Calculated properties

Formula; Space group; Method; Remark; Alloy formation enthalpy from the Pnma parent compounds WPdSi and HfPdSi [meV per atom]
Hf3WPd4Si4; Pm; optB86b-vdW; doubtful: it includes the strain energy of another functional's geometry; 3.169